Q: What does one-shot HSE06 on r2SCAN+rVV10 orbitals and geometries give for an m-ZrO2 (-111) slab in vacuum (P21/c, 6 cation layers) (bare, doped with 1 Sn for Zr per 44 Å² cell, dopants in the second cation layer) (remark: not checked against measurements; the k-mesh can miss a band edge)?
A: The ionisation energy (face near the dopants) is 7.59 eV, the ionisation energy (far face) is 7.60 eV, the electron affinity (face near the dopants) is 2.69 eV, the electron affinity (far face) is 2.69 eV and the computed band gap (counting any surface states) is 4.90 eV.

Task: estimate the one-shot HSE06 on r2SCAN+rVV10 orbitals and geometries result for an m-HfO2 (001) slab in vacuum (P21/c, 6 cation layers) (2×1 cell, bare, doped with 1 Be for Hf and 1 O vacancy per 53 Å² cell, dopants in the outermost cation layer) (remark: not checked against measurements; the k-mesh can miss a band edge).
Answer: ionisation energy (face near the dopants) 7.88 eV, ionisation energy (far face) 8.07 eV, electron affinity (face near the dopants) 2.58 eV, electron affinity (far face) 2.78 eV and computed band gap (counting any surface states) 5.29 eV

Q: What does r2SCAN+rVV10 give for a free-standing (010) film of 6 cation layers cut from polar orthorhombic (Pca21) Hf0.5Zr0.5O2 (polar axis c, Hf and Zr in alternate planes, 2×1 cell, bare, doped with 2 Y for Hf and 1 O vacancy per 53 Å² cell, dopants in the second cation layer) (remark: not checked against measurements; includes a move of the O vacancy to the surface; the k-mesh can miss a band edge)?
A: The ionisation energy (face near the dopants) is 7.22 eV, the ionisation energy (far face) is 8.11 eV, the electron affinity (face near the dopants) is 3.11 eV, the electron affinity (far face) is 4.01 eV and the computed band gap (counting any surface states) is 4.11 eV.

Task: estimate the r2SCAN+rVV10 result for a free-standing (112) slab of tetragonal (P42/nmc) Hf0.5Zr0.5O2 with 8 cation layers (indexed on a 3.6 × 3.6 × 5.2 Å cell, Hf and Zr in alternate planes, with 5 H2O taken up on each face per 37 Å² cell) (remark: the same calculation in HSE06 missed its lab check; it may have no barrier to the lower form; some molecules are loosely bound and turn easily; sensitive to the arrangement of H; only metastable; the k-mesh can miss a band edge).
Answer: ionisation energy (from the bulk band edge, face with the higher vacuum level) 6.44 eV and ionisation energy (from the bulk band edge, face with the lower vacuum level) 5.99 eV

Q: What does r2SCAN+rVV10 give for a free-standing (001) slab of tetragonal (P42/nmc) HfO2 with 2 cation layers (indexed on a 3.6 × 3.6 × 5.2 Å cell, with 2 H2O taken up on each face per 25 Å² cell) (remark: the same calculation in HSE06 missed its lab check; it may have no barrier to the lower form; sensitive to the arrangement of H; only metastable; the k-mesh can miss a band edge)?
A: The ionisation energy (from the bulk band edge, face with the higher vacuum level) is 5.88 eV and the ionisation energy (from the bulk band edge, face with the lower vacuum level) is 5.39 eV.

Q: What does one-shot HSE06 on r2SCAN+rVV10 orbitals and geometries give for a 6-cation-layer (0001) free-standing slab of La2O3 in the hexagonal P-3m1 phase (indexed on a 3.9 × 3.9 × 6.1 Å cell, 2×2 cell, bare, doped with 1 Sc for La per 53 Å² cell, dopants in the second cation layer) (remark: not checked against measurements; the k-mesh can miss a band edge)?
A: The ionisation energy (face near the dopants) is 6.08 eV, the ionisation energy (far face) is 5.94 eV, the electron affinity (face near the dopants) is 1.06 eV, the electron affinity (far face) is 0.92 eV and the computed band gap (counting any surface states) is 5.01 eV.

Task: estimate the one-shot HSE06 on r2SCAN+rVV10 orbitals and geometries result for a free-standing (001) slab of tetragonal (P42/nmc) ZrO2 with 6 cation layers (indexed on a 3.6 × 3.6 × 5.2 Å cell, with 1 NH3 taken up on each face per 26 Å² cell) (remark: not checked against measurements; the film left that phase as it relaxed, and what it became depends on the search; sensitive to the arrangement of H; the k-mesh can miss a band edge).
Answer: ionisation energy (mean of both faces) 6.13 eV, electron affinity (mean of both faces) 0.51 eV and computed band gap (counting any surface states) 5.62 eV

Q: What does r2SCAN+rVV10 give for a free-standing (001) film of 6 cation layers cut from monoclinic (P21/c) HfO2 (2×1 cell, bare, doped with 1 Ca for Hf and 1 O vacancy per 53 Å² cell, dopants in the second cation layer) (remark: not checked against measurements; includes a lasting rearrangement of the host; includes a move of the O vacancy to the surface; the k-mesh can miss a band edge)?
A: The ionisation energy (face near the dopants) is 7.19 eV, the ionisation energy (far face) is 7.42 eV, the electron affinity (face near the dopants) is 3.01 eV, the electron affinity (far face) is 3.24 eV and the computed band gap (counting any surface states) is 4.18 eV.

Q: What does r2SCAN+rVV10 give for an unsupported (101) thin film of I41/amd anatase TiO2 with a thickness of 6 metal-atom layers (2×1 cell, bare, doped with 1 Si for Ti per 39 Å² cell, dopants in the middle layers) (remark: not checked against measurements; the k-mesh can miss a band edge)?
A: The ionisation energy (mean of both faces) is 7.62 eV, the electron affinity (mean of both faces) is 5.00 eV and the computed band gap (counting any surface states) is 2.61 eV.

Q: What does HSE06 on r2SCAN+rVV10 geometries give for an isolated slab of 6 cation layers cleaved from bulk Fm-3m fluorite CeO2 parallel to (100) (at -2% biaxial strain, bare) (remark: not checked against measurements; the k-mesh can miss a band edge)?
A: The ionisation energy (mean of both faces) is 8.04 eV, the electron affinity (mean of both faces) is 4.74 eV and the computed band gap (counting any surface states) is 3.30 eV.

Task: estimate the r2SCAN+rVV10 result for a free-standing (101) slab of tetragonal (P42/nmc) Hf0.5Zr0.5O2 with 6 cation layers (indexed on a 3.6 × 3.6 × 5.2 Å cell, Hf and Zr in alternate planes, bare, doped with 1 Ce for Hf per 45 Å² cell, dopants in the outermost cation layer) (remark: not checked against measurements; the k-mesh can miss a band edge).
Answer: ionisation energy (face near the dopants) 6.76 eV, ionisation energy (far face) 7.15 eV, electron affinity (face near the dopants) 4.83 eV, electron affinity (far face) 5.22 eV and computed band gap (counting any surface states) 1.93 eV

Task: estimate the one-shot HSE06 on r2SCAN+rVV10 orbitals and geometries result for a free-standing (111) slab of polar orthorhombic (Pca21) HfO2 with 6 cation layers (polar axis c, 1×2 cell, with 2 × (OH⁻ added on the positive face and H⁺ added on the negative face), doped with 2 La for Hf and 1 O vacancy per 90 Å² cell, dopants in the outermost cation layer at the polarization's negative face) (remark: not checked against measurements; includes a lasting rearrangement of the host; sensitive to the arrangement of H; the k-mesh can miss a band edge).
Answer: ionisation energy (polarization's positive face) 7.26 eV, ionisation energy (polarization's negative face) 6.29 eV, electron affinity (polarization's positive face) 1.88 eV, electron affinity (polarization's negative face) 0.92 eV and computed band gap (counting any surface states) 5.38 eV

Q: What does r2SCAN+rVV10 give for the 4-cation-layer brookite TiO2(210) slab in vacuum (indexed on a 9.2 × 5.4 × 5.1 Å cell, with 7 H2O taken up on each face per 73 Å² cell) (remark: not checked against measurements; some molecules are loosely bound and turn easily; sensitive to the arrangement of H; the k-mesh can miss a band edge)?
A: The ionisation energy (mean of both faces) is 6.80 eV, the electron affinity (mean of both faces) is 4.00 eV and the computed band gap (counting any surface states) is 2.79 eV.

Q: What does one-shot HSE06 on r2SCAN+rVV10 orbitals and geometries give for a 6-cation-layer (01-11) free-standing slab of La2O3 in the hexagonal P-3m1 phase (indexed on a 3.9 × 3.9 × 6.1 Å cell, at +2% biaxial strain, bare) (remark: not checked against measurements; the k-mesh can miss a band edge)?
A: The ionisation energy (mean of both faces) is 5.66 eV, the electron affinity (mean of both faces) is 0.97 eV and the computed band gap (counting any surface states) is 4.69 eV.

Q: What does r2SCAN+rVV10 give for a free-standing (111) film of 6 cation layers cut from polar orthorhombic (Pca21) HfO2 (polar axis c, with 1 × (OH⁻ added on the positive face and H⁺ added on the negative face), doped with 1 Al for Hf and 1 interstitial H per 45 Å² cell, dopants in the middle layers) (remark: not checked against measurements; sensitive to the arrangement of H; the k-mesh can miss a band edge)?
A: The ionisation energy (polarization's positive face) is 6.54 eV, the ionisation energy (polarization's negative face) is 6.22 eV, the electron affinity (polarization's positive face) is 2.11 eV, the electron affinity (polarization's negative face) is 1.78 eV and the computed band gap (counting any surface states) is 4.43 eV.

Q: What does one-shot HSE06 on r2SCAN+rVV10 orbitals and geometries give for a free-standing (111) slab of polar orthorhombic (Pca21) Hf0.5Zr0.5O2 with 6 cation layers (polar axis c, Hf and Zr in alternate planes, with 1 × (OH⁻ added on the positive face and H⁺ added on the negative face), doped with 1 La for Hf and 1 interstitial H per 45 Å² cell, dopants in the outermost cation layer at the polarization's positive face) (remark: not checked against measurements; sensitive to the arrangement of H; the k-mesh can miss a band edge)?
A: The ionisation energy (polarization's positive face) is 6.96 eV, the ionisation energy (polarization's negative face) is 7.03 eV, the electron affinity (polarization's positive face) is 1.34 eV, the electron affinity (polarization's negative face) is 1.41 eV and the computed band gap (counting any surface states) is 5.62 eV.

Q: What does one-shot HSE06 on r2SCAN+rVV10 orbitals and geometries give for an unsupported (001) nanosheet comprising 6 cationic layers of antipolar Pbca-HfO2 (indexed on a 10.0 × 5.2 × 5.0 Å cell, bare, doped with 1 Ti for Hf per 52 Å² cell, dopants in the middle layers) (remark: not checked against measurements; the k-mesh can miss a band edge)?
A: The ionisation energy (face with the higher vacuum level) is 7.84 eV, the ionisation energy (face with the lower vacuum level) is 7.63 eV, the electron affinity (face with the higher vacuum level) is 3.41 eV, the electron affinity (face with the lower vacuum level) is 3.21 eV and the computed band gap (counting any surface states) is 4.43 eV.

Q: What does one-shot HSE06 on r2SCAN+rVV10 orbitals and geometries give for an m-Hf0.5Zr0.5O2 (111) slab in vacuum (P21/c, 6 cation layers) (Hf and Zr in alternate planes, bare, doped with 2 Gd for Hf and 1 O vacancy per 49 Å² cell, dopants in the middle layers) (remark: not checked against measurements; the k-mesh can miss a band edge; 4f levels left out)?
A: The ionisation energy (face with the higher vacuum level) is 7.87 eV, the ionisation energy (face with the lower vacuum level) is 7.64 eV, the electron affinity (face with the higher vacuum level) is 2.67 eV, the electron affinity (face with the lower vacuum level) is 2.44 eV and the computed band gap (counting any surface states) is 5.20 eV.

Task: estimate the one-shot HSE06 on r2SCAN+rVV10 orbitals and geometries result for a free-standing (110) film of 4 cation layers cut from rutile (P42/mnm) GeO2 (2×1 cell, with 2 HCl taken up on each face per 36 Å² cell) (remark: this method missed its lab check; sensitive to the arrangement of H; the k-mesh can miss a band edge).
Answer: ionisation energy (from the bulk band edge, mean of both faces) 8.77 eV

Task: estimate the one-shot HSE06 on r2SCAN+rVV10 orbitals and geometries result for a free-standing (100) slab of polar orthorhombic (Pca21) HfO2 with 6 cation layers (polar axis c, 1×2 cell, bare, doped with 1 Ba for Hf and 1 O vacancy per 51 Å² cell, dopants in the second cation layer) (remark: not checked against measurements; includes a lasting rearrangement of the host; the k-mesh can miss a band edge).
Answer: ionisation energy (face near the dopants) 8.35 eV, ionisation energy (far face) 8.44 eV, electron affinity (face near the dopants) 2.80 eV, electron affinity (far face) 2.89 eV and computed band gap (counting any surface states) 5.55 eV